Computed values

| Formula | System | Functional | Remark | Result |
|---|---|---|---|---|
| Zn-doped polar orthorhombic ZrO2 (Pca2₁) with Zn on 3.12% of cation sites and charge-compensating vacancies on 1.56% of O sites | cell relaxed to zero stress, single Zr31ZnO63 SQS, all units switched together through Pbcm, oxygen penetrating the cation planes | HSE06 on r2SCAN+rVV10 geometries | - | theoretical band-gap energy (at the transition state) 4.80 eV |
| SiHBr3⁻(g) → SiHBr2⁻(g) + Br(g) | - | ωB97M-V//ωB97X-D3(BJ) | not checked against measurements | dissociation energy at 0 K 2.13 eV |
| gas-phase ion-pair formation e⁻ + MoCl2(PMe3) → MoCl(PMe3)⁺ + Cl⁻ + e⁻ | - | ωB97M-V//ωB97X-D3(BJ) | not checked against measurements | thermodynamic threshold energy at 0 K 6.96 eV |
| Si(110) with a monolayer of H (one on each outermost Si atom) | etch step (*Si)(*SiH)2SiF + HF(g) + NH3(g) → (*Si)(*SiH)SiF2 + *SiH2 + NH3(g) (HF breaking the Si-Si chain bond, with NH3 as the proton's relay), 1.25 nm² supercell | RPBE//r2SCAN+rVV10 | r2SCAN+rVV10 missed its lab check on barriers | activation barrier relative to the adsorbed reactants 1.81 eV; E_TS (relative to separated reactants) 1.29 eV; reverse barrier from the adsorbed products 0.90 eV |
| hafnium-doped wurtzite GaN (12.5% of the cation sites) with 4.17% compensating cation vacancies | stress-free, Ga40Hf6N48 SQS supercell, one configuration | LDA | the same calculation in HSE06 missed its lab check | theoretical band-gap energy (counting any defect levels) 1.68 eV |
| aqueous cleavage of the Si-Si bond of Si(BH3⁻)(SiH3)(OH)-SiH3 (a cluster model of silicon with boron) by OH⁻ | 3 additional explicit H₂O, etchant at 1 mol L⁻¹, associative reaction path | ωB97M-V/SMD//B3LYP-D4 | this method missed its lab check; in ωB97M-V/SMD it lies below a neighboring minimum, so is no barrier from that side; continuum solvation is poor at so high a charge | free energy of the second transition state (Si–Si bond breaking) with respect to the isolated reactants at 25 °C 58.8 kJ/mol |
| isolated system of one neutral rhenium atom and one neutral gold atom | lowest-energy electronic solution found, head-on encounter, energy as E_CM | scalar-relativistic PBE0 | not checked against measurements; lacks spin-orbit coupling, which matters here | r_min at 1 eV 2.031 Å; r_min at 3 eV 1.933 Å; r_min at 10 eV 1.747 Å; r_min at 30 eV 1.516 Å; r_min at 100 eV 1.247 Å; r_min at 300 eV 1.012 Å |
| a (111) superlattice of perovskite SrTiO3 and CaZrO3 | 2 and 2 cation planes in turn, stress-free, space group R3, pseudocubic axes a ≤ b ≤ c | PBEsol on r2SCAN+rVV10 geometries | not checked against measurements | mean O Born charge Z* parallel to a -2.84 e; average Born dynamical charge of O along b -2.84 e; Born effective charge along c averaged over all O ions -2.84 e |
| intralayer W interstitial in freestanding monolayer 2H-WS2 under 4% biaxial tensile strain | - | HSE06 | such sites, shapes and spins missed their lab check | total spin moment, charge state +1 1 Bohr magnetons; total spin moment, charge state 0 0.0 Bohr magnetons |
| SiHF3* → SiHF2* + F* on Ru(0001) | - | r2SCAN+rVV10//rev-vdW-DF2 | not checked against measurements | ΔE_r (each adsorbed species calculated separately) -0.91 eV |
| heavily niobium-doped β-Ga2O3 (C2/m) with dopants occupying 4.17% of the gallium sites (1.6×10²¹ atoms/cm³) | neutral impurity under periodic boundary conditions, site surrounded by 6 O, site-symmetry group m (C_s), cell held at the undoped r2SCAN lattice, without spin-orbit coupling | TASK on r2SCAN geometries | not checked against measurements; one dopant per cell can't show mixed charge states; dopant states pin the Fermi level, so the carrier count is an estimate | number of conduction-band electrons per donor 0.11 |
| F-terminated m-HfO2(-111) (18.3 F nm⁻²) | C atom (bonded to H and 2 C) of intact adsorbed acetylacetone (enol), 0.76 nm⁻² coverage | PBEsol ΔSCF on r2SCAN+rVV10 geometries | its lab check passed, but had no case like this; the surface is metastable, as it has a lower form; a bond of the surface opens | C 1s XPS binding energy referred to the vacuum level of the surface before adsorption and calibrated to a single measured peak 291.95 eV |
| 2H-MoS2:P (P63/mmc, [P] = 7.7×10²⁰ cm⁻³, 2.08% of S sites) | layered bulk, neutral dopants in a periodic supercell, undoped r2SCAN+rVV10 lattice parameters, without SOC | LAK on r2SCAN+rVV10 geometries | not checked against measurements | energy of the conduction valley at K relative to the band edge (undoped host) 0.039 eV; change on doping in the energy of the conduction valley at K relative to the band edge 0.008 eV |
| aqueous hydrolysis of the silicon model compound SiH2(SiH3)-SiH3 at the Si-Si bond | neat H₂O, direct path not via an adduct, 3 added explicit H₂O | B3LYP-D4/C-PCM | this method missed its lab check | Gibbs free energy increase at 25 °C between the two points that define the ωB97M-V barrier 144.8 kJ/mol |
| hydroxylated monoclinic ZrO2(-111) facet bearing 4.5 bridging OH groups per square nanometer | reaction O-H* + Ru(dmpd)2 → O-Ru(dmpd)* + Hdmpd (Ru(dmpd)2 = bis(2,4-dimethylpentadienyl)ruthenium), 1.33 nm² surface unit cell | ωB97M-V//r2SCAN+rVV10 | not checked against measurements | reaction energy to the adsorbed products, relative to the separated reactants -0.52 eV; reaction energy from the separated reactants to the separated products 0.96 eV; ΔE, separated reactants → separated products, annealed surface 0.04 eV; E_des of the gaseous product 1.48 eV |
| cleavage of the Si–O bond by aqueous HF2⁻ in the Si(OSiH3)2F-OSiH3 cluster model of SiO2 | 3 additional explicit H₂O, etchant at 1 mol L⁻¹, associative reaction path | r2SCAN-D4/SMD//B3LYP-D4 | this method missed its lab check | G(reactant complex) − G(separated reactants) at 25 °C 18.6 kJ/mol; Gibbs free energy change at 25 °C from the separated reactants to transition state 1 (Si-F bond-forming step) 33.1 kJ/mol; ΔG of the first intermediate (adduct) vs. separated reactants at 25 °C 10.9 kJ/mol; relative Gibbs energy of TS2 at 25 °C (forming Si–F bond, 3 H transfers, separated reactants = 0) 38.7 kJ/mol; Gibbs energy ΔG of the 2nd intermediate (addition complex) relative to the infinitely separated reactants at 25 °C 15.3 kJ/mol; G_rel of the 3rd TS (Si-O bond-breaking step, T = 25 °C, zero at isolated reactants) 19.8 kJ/mol |